Calculated properties

slab model of the monoclinic ZrO2 (-101) surface (P21/c, free-standing, 8 cation layers), 3 NH3 adsorbed on each surface per 35 Å² cell
functional: r2SCAN+rVV10
remark: not checked against measurements; some molecules are loosely bound and turn easily; sensitive to the arrangement of H
change from the bulk in the spacing between cation layers 7 and 8 (counted from the face with the higher vacuum level): -2.5 %

polar o-phase (Pca21) HfO2 (101) film with 8 layers of metal ions and vacuum on both sides, polar axis ∥ c, double-sided HCl adsorption at 1 per 36 Å² per face
functional: r2SCAN+rVV10
remark: not checked against measurements; it may have no barrier to the lower form; only metastable
change from the bulk in the spacing between cation layers 7 and 8 (counted from the polarization's positive face): -6.6 %

polar o-phase (Pca21) Hf0.5Zr0.5O2 (011) film with 8 layers of metal ions and vacuum on both sides, 1 O²⁻ per 75 Å² in excess on the positive surface with an equal deficit on the negative surface, 1×2 cell, Hf and Zr occupying alternate planes, polar along c
functional: r2SCAN+rVV10
remark: not checked against measurements
change from the bulk in the spacing between cation layers 7 and 8 (counted from the polarization's positive face): -9.8 %